| Formula | Functional | High-energy cut-off of the phonon spectrum [meV] |
|---|---|---|
| C11b Hf$_2$Cu | r2SCAN | 21 |